Simulation summary

A (0001) slab of MgAs2Cl2 (space group P-3m1) was studied in r2SCAN+rVV10, where its γ_surf equals 0.11 J m-2.
Within DFT-r2SCAN, CdTe3 (space group Im-3m) is found to have a formation enthalpy of -0.18 eV atom⁻¹.
Within DFT-r2SCAN, the (100) surface of KTlRe2O8 (space group P1) is found to have a γ_surf of 0.14 J m-2.
Within r2SCAN, from the optical spectrum, ZnSb3O8 (space group P-421m) is found to have a plasma frequency of the Drude term of 2.13 eV.
NaBa8Sb7O24 (space group I-4m2) was studied in r2SCAN+rVV10, where its zero-frequency permittivity ε(0) used in polaron modelling equals 37.3 and its average energy of the polar LO modes equals 48 meV.
Within r2SCAN+rVV10, RbBeP (space group P63/mmc) is found to have a G-modulus of 37 GPa and a Young's modulus of 88 GPa.
Within DFT-r2SCAN, Li2CuSb (space group Cmcm) is found to have a theoretical density of 4.78 g/cm^3, an E_hull (compound itself excluded from the hull) of 49 meV/atom, an E_coh per atom of 2.86 eV atom⁻¹ and a N(EF) of 0.10 per eV per atom.
Within DD-r2SCANH with spin-orbit coupling, RbAgH3 (space group I4/mmm) is found to have an excess of the smallest direct bandgap over the fundamental bandgap at the DD-r2SCANH level of 0.10 eV.
Within DFT-r2SCAN, Ba5Sn3 (space group I4/mcm) is found to have a total magnetic moment per atom of 0.00 μB/atom.
The (010) surface of Dy2MgTiO6 (space group Pm) was studied in DFT-r2SCAN, where its γ_surf equals 1.19 J m-2.
Within r2SCAN+rVV10, NaTlSe (space group F-43m) is found to have a total magnetic moment per atom of 0.00 μB/atom.
Li3MgHf12N16 (space group C2/m) was studied in r2SCAN, for the best-conducting or the mean polarisation, where its lowest plasmon energy for the most conductive or the average polarisation equals 2.11 eV.
A (001) slab of WCoB (space group Pnma) (ISPIN = 1) was studied in DFT-r2SCAN, where its E_vac − EF equals 4.68 eV.
The (10-2) surface of Na2CS3 (space group C2/c) was studied in DFT-r2SCAN, where its γ_surf equals 0.11 J m-2.
Within derived from AMSET without the carriers' screening of phonons (r2SCAN's bands fitted to HSE06's, with spin-orbit coupling), and from the phonons' Boltzmann equation (r2SCAN+rVV10), MgPo (space group P63/mmc) (temperature: 900, bands: hse06, carriers: electrons, doping: 19) is found to have a ZT_max (n-type, T = 900 K, κph scaled from 300 K) of 0.73.
Within DFT-r2SCAN, a (021) slab of Ac3NbO7 (space group Cmm2) is found to have a γ_surf of 0.77 J m-2.
Within DFT-r2SCAN, Li5Ca2Mg5C6P6 (space group P3m1) is found to have a bulk modulus K of 77 GPa.
Hf2Al4C5 (space group R-3m) was studied in Meep, on r2SCAN+D4, where its extinction ratio of the wire grid at 248 nm equals 40.6 dB and its wire grid polarizer transmission (248 nm) equals 37 %.
SrCaO2 (space group R-3m) (temperature: 300, grain: 20) was studied in Boltzmann equation in PET-MAD, on a structure that the potential relaxed and DFT didn't, where its wave-like tunneling fraction of κL at 300 K from the Boltzmann transport equation with a machine learning potential equals 2.78 %, its τ_4ph⁻¹/τ_tot⁻¹ for heat-carrying phonons at T = 300 K (machine-learned potential, Boltzmann equation) equals 7.8 %, its MLIP-BTE mean free path Λ50 at 50% thermal conductivity accumulation at 300 K equals 26.9 nm, its BTE-calculated a-axis lattice thermal conductivity κL at T = 300 K using a machine learning potential (MLP) equals 8.32 W/m-K, its lattice thermal conductivity along the b axis at 300 K from the Boltzmann transport equation with a machine-learning potential equals 8.32 W/m-K and its c-axis lattice thermal conductivity at 300 K from the Boltzmann transport equation with a machine-learned potential equals 7.79 W/m-K.
Within HSE06, with r2SCAN's spin-orbit correction and a shift set by hand, SrMgAl4C4 (space group P2/m) (wavelength: 405, thickness: 400, diameter: 20, bias: 0.8, gap: HSE06, bands: semilocal, shift: 0.15) (remark: with an input set by hand) is found to have a calculated photodiode Eg of 1.86 eV.
Er2HfS5 (space group C2/m) was studied in Boltzmann equation in r2SCAN+rVV10, where its Wigner coherence term as a fraction of the total lattice thermal conductivity at 300 K (r2SCAN, Boltzmann transport) equals 6.00 %, its ratio of the largest to the smallest principal lattice thermal conductivity at 300 K in r2SCAN with van der Waals interactions equals 2.3, its lattice thermal conductivity along the least conductive direction at 300 K (dispersion-corrected r2SCAN) equals 2.01 W/m-K, its r2SCAN+vdW average phonon linewidth-to-frequency ratio at 300 K equals 2.0 % and its average lattice thermal conductivity at 300 K from the Boltzmann transport equation with r2SCAN equals 3.22 W/m-K.
Within r2SCAN+rVV10, the (101) surface of Cs3AsTe3 (space group C2/c) is found to have a γ_surf of 0.26 J m-2.
Within r2SCAN+DMFT at 600 K with a fixed double counting, paramagnetic, with an assumed rate for phonons, LiMnAu6 (space group Fm-3m) (double counting: fixed, bands: r2scan, kelvin: 600) (remark: with mostly assumed scattering) is found to have a dc resistivity ρ at T = 600 K (DMFT) of 49 μΩ-cm and a DMFT Seebeck coefficient at 600 K of 35 μV K⁻¹.
PtGeSe (space group Pca21) was studied in r2SCAN+rVV10, where its formation enthalpy equals -0.62 eV atom⁻¹.
Zr2TaBeB5 (space group P3m1) was studied in phonons alone in r2SCAN, at 300 K, where its electronic mean free path ℓ at T = 300 K calculated with r²SCAN equals 37.7 nm.
NiV2O6 (space group C2/m) was studied in r2SCAN with the gap of HSE06, with independent particles, where its imaginary refractive index k of the film at 193 nm equals 1.43 and its thin-film refractive index (n) at λ = 193 nm equals 2.29.
Te2SO7 (space group Pmn21) (scheme: MBD, parts: layers) was studied in HSE06+TS (on r2SCAN+D4's structures), where its HSE06 exfoliation energy E_exf with TS dispersion correction equals 40.3 meV/Å^2.
Sc2PdB3C3Bi (space group R3) was studied in DFT-r2SCAN, where its total magnetic moment per atom equals 0.00 μB/atom.
ThCoSi (space group P63/mmc) was studied in DFT-r2SCAN, where its hardening of the highest Raman-active phonon for 1% linear compression equals 17.9 cm⁻¹.
Within DFT-r2SCAN, YBeSi (space group P-6m2) is found to have a theoretical density of 3.97 g/cm^3, an E_hull (compound itself excluded from the hull) of -57 meV/atom, an E_coh per atom of 4.90 eV atom⁻¹ and a N(EF) of 0.39 per eV per atom.
Within the Bethe-Salpeter equation (on r2SCAN's bands), Sr2RuC18H18Cl6 (space group P-3) is found to have a BSE binding energy of the lowest singlet exciton of 2.398 eV, a splitting between the lowest singlet and the first non-dark singlet of 2326 meV and an energy of the lowest singlet exciton relative to the lowest triplet of 526.2 meV.
Within Boltzmann equation in PET-MAD, on a structure that the potential relaxed and DFT didn't, Tl2Ba2La2Mg11F34 (space group P-1) (temperature: 300) is found to have a wave-like tunneling fraction of κL at 300 K from the Boltzmann transport equation with a machine learning potential of 64.92 %, a τ_4ph⁻¹/τ_tot⁻¹ for heat-carrying phonons at T = 300 K (machine-learned potential, Boltzmann equation) of 8.3 %, a MLIP-BTE mean free path Λ50 at 50% thermal conductivity accumulation at 300 K of 2.3 nm, a BTE-calculated a-axis lattice thermal conductivity κL at T = 300 K using a machine learning potential (MLP) of 1.13 W/m-K, a lattice thermal conductivity along the b axis at 300 K from the Boltzmann transport equation with a machine-learning potential of 1.14 W/m-K and a c-axis lattice thermal conductivity at 300 K from the Boltzmann transport equation with a machine-learned potential of 1.09 W/m-K.